Computed values

Formula; Space group; System; Functional; Remark; Result
BaCaMg; I4mm; substitutional Cu on the Mg site, substitution level 1/9; BEEF-vdW; -; DOS near EF (about ±0.4 eV) 1.101 states/eV per atom
Mo4Al3; I4/mmm; -; SG4; -; DOS near EF (about ±0.4 eV) 0.537 states/eV per atom
RuPt2; I4/mmm; neutral H interstitial defect, supercell of 27 atoms; EV93; -; DOS near EF (about ±0.4 eV) 1.331 states/eV per atom
LaPdGeP; P4/nmm; -; DFT-PBEsol; -; DOS near EF (about ±0.4 eV) 0.503 states/eV per atom
Cu4PdO8; F-43m; -; DFT-r2SCAN; -; "DOS near EF (about ±0.4 eV) 0.465 states/eV per atom; spin polarization near the Fermi level 51.14 %; Voigt–Reuss–Hill shear modulus 31.82 GPa; Young's modulus (Voigt–Reuss–Hill average) 88.19 GPa; elastic stiffness constant C11 154.7 GPa; elastic stiffness constant C12 115.4 GPa"
indium monobismuthide (InBi); P4/nmm; substitutional Sn on the Bi site, substitution level 1/16; DFT-PBEsol; -; DOS near EF (about ±0.4 eV) 0.388 states/eV per atom
Nb2AlC MAX phase; P63/mmc; substitutional Fe on the Al site, x_Fe = 25%; DFT-HSE06; -; "DOS near EF (about ±0.4 eV) 0.313 states/eV per atom; spin polarization near the Fermi level 1.89 %; net spin magnetic moment per cell 2.008 μ_B; highest spin magnetic moment among all atomic sites 3.072 μ_B"
Ni5Si3; P63/mcm; substitutional Al on the Ni site (8-fold site), substitution level 1/20; DFT-r2SCAN; -; DOS near EF (about ±0.4 eV) 0.332 states/eV per atom
TiPt4Pd3Si8; Pm; substitutional Ru on the Pt site (site 3 of 4), substitution level 1/8; TM; -; DOS near EF (about ±0.4 eV) 0.386 states/eV per atom
Ba3Pt4Zn7; P-1; neutral native Zn interstitial, supercell of 28 atoms; BEEF-vdW; -; DOS near EF (about ±0.4 eV) 0.442 states/eV per atom
AgGa3Al; P63mc; neutral Ag vacancy, 40-atom cell; DFT-HSE06; doubtful; DOS near EF (about ±0.4 eV) 0.294 states/eV per atom
Y4FeGe8; Pmm2; -; DFT-PBEsol; -; "DOS near EF (about ±0.4 eV) 0.559 states/eV per atom; spin polarization near the Fermi level -9.46 %; highest spin magnetic moment among all atomic sites 0.710 μ_B"
Mo3ReS4Se4; P3m1; -; r2SCAN+D3(BJ); -; DOS near EF (about ±0.4 eV) 0.332 states/eV per atom
D022 NbAl3; I4/mmm; -; HSEsol; -; DOS near EF (about ±0.4 eV) 0.120 states/eV per atom
Ag6SnBi; P4/mmm; -; TPSS; -; DOS near EF (about ±0.4 eV) 0.283 states/eV per atom
Ti2Ta2AlC3; P3m1; substitutional N on the C site (site 2 of 6), x_N = 16.7%; DFT-PBEsol; -; DOS near EF (about ±0.4 eV) 0.311 states/eV per atom